Nb5TaC3 in No. 8 by AM05 (remark: doubtful: it includes the strain energy of another functional's geometry) → excess enthalpy over a mechanical mixture of P-31m Nb2C and P-31m Ta2C -1.167 meV/atom